First-principles data

| formula | system | method | remark | ¹⁷O C_Q [MHz] |
|---|---|---|---|---|
| amorphous InGaZnO4 with a low mass density of 5.53 g cm⁻³ | O atom (bonded to 1 In, 1 Ga and 1 Zn; 3.76 Å from the defect) at interstitial H (charge -1; as H on metal; nearest metals In at 1.8 Å, In at 2.3 Å, Ga at 3.2 Å, Zn at 3.5 Å and Ga at 3.5 Å) | HSE06 on r²SCAN geometries | such values missed their lab check; a learned potential made the glass; usually not the lowest form at this charge | 5.71 |